Computed values

* amorphous SiO₂ with a surface OH concentration of 4.1 × 10¹⁴ cm⁻², etch step (*O)2Si(OH)2 + HF(g) + NH3(g) → (*O)SiF(OH)2 + *OH + NH3(g) (HF breaking the Si-O back bond, with NH3 as the proton's relay), at a site where one Si atom starts bonded to O at 1.60, O at 1.63, O at 1.64, O at 1.64 Å, 1.45 nm² cell: ωB97M-V//r²SCAN+rVV10 with a CCSD(T) cluster correction (remark: r2SCAN+rVV10 missed its lab check on barriers; a higher saddle may lie on the way; one patch of a glass that a learned potential made; one site of one small amorphous model; the saddle covers only a later part of the step; the surface is metastable, as it has a lower form) intrinsic activation energy (relative to the adsorbed reactant) 0.58 eV, transition state energy with respect to the separated reactants -0.96 eV